Within MS-B86bl, W substituting for Ti (13-fold site) in ZrTi3Ru2 [P4/mmm] (1 in 12) (remark: doubtful: it includes the strain energy of another functional's geometry) is found to have a substitution energy of 0.96 eV.
A Zn(Ir) center (8-fold site) in tetragonal Al4Ir2NiPt [P4mm] (1 in 8) was studied in r2SCAN+rVV10, where its substitution energy equals 2.25 eV.
Within WC, a P(As) center in thortveitite-type calcium pyroarsenate (1 in 6) (remark: doubtful: it includes the strain energy of another functional's geometry) is found to have a substitution energy of -4.42 eV.
Within PBEsol, a Ni(Co) center in tetragonal CoFe2Pd9 [P4/mmm] (1 in 4) is found to have a substitution energy of -0.23 eV.
A Zn(Ag) center in monoclinic Ag2CdS2Se2Si [C2] (1 in 8) was studied in optB88-vdW (remark: doubtful: it includes the strain energy of another functional's geometry), where its substitution energy equals -0.04 eV.
A Te(Se) center in trigonal N2SeTh2 [P-3m1] (1 in 6) was studied in mBEEF (remark: doubtful: it includes the strain energy of another functional's geometry), where its substitution energy equals 1.18 eV.
Within r²SCAN, a Sn(Ga) center (site 3 of 3) in triclinic ordered In0.625Ga0.375Sb [P1] (1 in 6) (remark: doubtful) is found to have a substitution energy of 0.77 eV.
A Ca(Mg) center in cubic CuLaMgZn [F-43m] (1 in 8) was studied in r²SCAN (remark: doubtful), where its substitution energy equals 0.27 eV.
Within r²SCAN, a Ti(Zr) center in monoclinic PtSi2Zr2 [C2/m] (1 in 14) is found to have a substitution energy of 0.73 eV.
Within PET-OMat-S (machine-learned potential), an Al(Zn) center in tetragonal Cu2Sc3Zn [P4/mmm] (1 in 4) is found to have a substitution energy of -0.15 eV.
An Y(Au) center in A15 AuTa3 (1 in 8) was studied in PBEsol, where its substitution energy equals 2.15 eV.
In substituting for Si in Cr3Si [Pm-3n] (1 in 8) was studied in r²SCAN, where its substitution energy equals 3.49 eV.
A Pd(Fe) center in L12 Fe3Ga (1 in 24) was studied in mBEEF (remark: doubtful: it includes the strain energy of another functional's geometry), where its substitution energy equals -0.07 eV.
N substituting for C in Ti3AuC [Cmcm] (1 in 6) was studied in r²SCAN, where its substitution energy equals -1.96 eV.
A Hf(Ca) center in orthorhombic CaO4Ti2 [Cmcm] (1 in 6) was studied in OFR2 (remark: doubtful: it includes the strain energy of another functional's geometry), where its substitution energy equals 1.83 eV.
A Sr(Ba) center in tetragonal BaCuGe3 [I4mm] (1 in 5) was studied in HSE06, where its substitution energy equals 0.21 eV.
Within PBEsol, a Li(Au) center (5-fold site) in orthorhombic As4Au3Ba2Cu [C222] (1 in 9) is found to have a substitution energy of -0.40 eV.
A Cl(Se) center (site 1 of 3) in monoclinic BBaSe4Y [P21/m] (1 in 16) was studied in optB88-vdW (remark: doubtful: it includes the strain energy of another functional's geometry), where its substitution energy equals -0.45 eV.
Within PBEsol, a Nb(Si) center in high-pressure clinoenstatite (magnesium metasilicate) (1 in 8) is found to have a substitution energy of 2.74 eV.
A Pb(Ga) center (next to 2 Ga, 3 Hf and 4 Zr) in monoclinic ordered Hf0.5Zr0.5Ga [Cc] (1 in 16) was studied in PET-OMat-S (machine-learned potential), where its substitution energy equals 1.42 eV.
Pd substituting for Pt in V7Pt [Im-3m] (1 in 4) was studied in HSE06, where its substitution energy equals 1.63 eV.
A Nb(Sc) center in hexagonal NiScTi [P-62m] (1 in 9) was studied in r²SCAN, where its substitution energy equals 0.95 eV.
An In(Ge) center in tetragonal Ca5GaGe2 [I4/mcm] (1 in 8) was studied in HSE06 (remark: doubtful: it includes the strain energy of another functional's geometry), where its substitution energy equals 0.90 eV.
Within rMS-RPBEl, a Ge(In) center in tetragonal InRu3Y4 [P4/mmm] (1 in 4) (remark: doubtful: it includes the strain energy of another functional's geometry) is found to have a substitution energy of -0.44 eV.
A Ge(Mg) center in orthorhombic MgO3V [Cmcm] (1 in 8) was studied in LDA (remark: doubtful: it includes the strain energy of another functional's geometry), where its substitution energy equals 3.89 eV.
A S(O) center in monoclinic AuLi5O4 [C2/m] (1 in 16) was studied in HSE06, where its substitution energy equals 2.35 eV.
Within HSE06, a Ni(Pd) center (6-fold site) in monoclinic As2Pd7Te2Zn [C2/m] (1 in 28) (remark: doubtful: it includes the strain energy of another functional's geometry) is found to have a substitution energy of 0.46 eV.
Within GAM, a Cd(Au) center (site 1 of 3) in orthorhombic Au5Ni3 [Cmmm] (1 in 20) (remark: doubtful: it includes the strain energy of another functional's geometry) is found to have a substitution energy of -0.50 eV.
Within LDA, a Cu(Pd) center in cubic PdTiZn2 [F-43m] (1 in 8) (remark: doubtful: it includes the strain energy of another functional's geometry) is found to have a substitution energy of 0.90 eV.
An Y(W) center in tetragonal ditungsten boride [I4/mcm] (1 in 16) was studied in PBEsol, where its substitution energy equals 1.83 eV.
A Sn(Ga) center in tetragonal AlGa2In3Sb6 [P-4m2] (1 in 4) was studied in r2SCAN+SOC (remark: doubtful: it includes the strain energy of another functional's geometry), where its substitution energy equals 0.89 eV.
A Ge(Al) center (site 1 of 2) in monoclinic Al3N7Sc4 [C2/m] (1 in 9) was studied in HSE06 (remark: doubtful: it includes the strain energy of another functional's geometry), where its substitution energy equals 4.01 eV.